We ran DFT-HSE06 on Li2SnVBr6 in R3 and found that its computed direct gap Eg^dir is 3.52 eV and its computed band gap in the presence of spin-orbit coupling is 3.47 eV.
We ran r²SCAN+rVV10 shifted to the HSE06 gap on PuCuKBr5 in C2/c, No. 15 and found that its computed blueshift of the absorption onset from the bandgap is 0.07 eV, its E_onset (direct absorption, α = 10/μm) is 2.85 eV, its α_direct at λ = 589 nm is 0.00 per μm and its ideal PCE at 0.5 μm absorber thickness (direct transitions only) is 7.3 %.
When lithium triniobate in Cmcm, No. 63 is calculated with r²SCAN shifted to the HSE06 gap, the refractive index extrapolated to infinite wavelength is 1.99, the electronic part of the relative permittivity (εel) is 3.98, the refractive index at a wavelength of 589 nm is 2.05, the long-wavelength Δn is 0.092, the 589 nm birefringence is 0.093 and the Abbe's number is 26.
When AuNi2CoN in P4/mmm, No. 123 is calculated with DFT-r2SCAN (remark: metallic, and in good metals electrons carry most of the heat), the bulk modulus divided by modulus of rigidity is 2.82, the compressional wave velocity is 5.25 km s⁻¹, the vt is 2.57 km s⁻¹, the mean acoustic wave velocity is 2.89 km s⁻¹, the Debye temperature TD is 385 K and the lower limit of lattice thermal conductivity is 1.2 W m-1 K-1.
We ran r²SCAN+rVV10 on C14H15BrO in P21 and found that its volume per atom is 9 Å³/atom.
When the 193Ir Mössbauer spectrum of CoRu4Ir4 in I4/mmm is calculated with DFT-r2SCAN, the isomer shift at Ir nuclei with respect to a metallic Ir absorber is 0.76 mm/s.
When CsTi(C2O4)2·5H2O in P21/m is calculated with r²SCAN+U+rVV10, the shear modulus μ is 15.8 GPa, the tensile modulus is 40.8 GPa, the Poisson coefficient is 0.29, the mass density is 2.64 g cm⁻³, the bulk modulus of elasticity is 25.7 GPa and the universal elastic anisotropy (AU) is 2.8.
We ran DFT-r2SCAN on Ga2AuPt9 in P4/mmm, No. 123 and found that its unscreened intraband plasma energy is 4.58 eV, its smallest principal value of unscreened ħω_p is 3.54 eV, its plasmonic FOM (−Re ε/Im ε) at 633 nm is 0.17, its fraction of incident sunlight absorbed by an opaque specimen is 33 %, its VLT (10 nm film) is 15 % and its spectral width of the indefinite-permittivity range is 0.00 eV.
When LaNiSi2 in Cmcm is calculated with DFT-r2SCAN, the shear modulus μ is 71.0 GPa, the tensile modulus is 177 GPa, the Poisson coefficient is 0.24, the mass density is 5.85 g cm⁻³, the bulk modulus of elasticity is 114 GPa and the universal elastic anisotropy (AU) is 0.23.
We ran DFT-r2SCAN on V4Rh5Pt4 in I4/m (remark: metallic, and in good metals electrons carry most of the heat) and found that its bulk modulus divided by modulus of rigidity is 2.19, its compressional wave velocity is 5.45 km s⁻¹, its vt is 2.90 km s⁻¹, its mean acoustic wave velocity is 3.24 km s⁻¹, its Debye temperature TD is 401 K and its lower limit of lattice thermal conductivity is 1.1 W m-1 K-1.
When C11H8N2S in P2_1, No. 4 is calculated with r²SCAN+rVV10, the mean Bader charge on carbon atoms is 0.07 e, the mean Bader charge on hydrogen atoms is 0.09 e, the mean Bader charge on nitrogen atoms is -0.84 e and the mean Bader charge on sulfur atoms is 0.27 e.
When iron tetrafluoride in P2_12_12_1, No. 19 is calculated with r²SCAN+U, the magnetic moment per atom is 0.8 μB per atom.